Simulation summary

tetragonal La2Ir4AgGe3 in P-4m2, No. 115 was studied in DFT-r2SCAN, where its elastic constant (C11) equals 209 GPa, its elastic constant (C12) equals 125 GPa, its elastic constant (C13) equals 129 GPa, its elastic constant (C33) equals 215 GPa, its elastic constant (C44) equals 47.3 GPa and its elastic constant (C66) equals 55.4 GPa.